DFT results

Q: What does r²SCAN give for SrZnF$_4$ (strontium zinc fluoride) (#88)?
A: The density is 4.41 g/cm³, the energy above competing phases is 17 meV/atom and the cohesive energy is 4.53 eV/atom.

Task: estimate the r²SCAN result for TaBe (Fd-3m).
Answer: density 12.06 g/cm³, cohesive energy 6.00 eV/atom and states at Fermi level 0.771 per eV per atom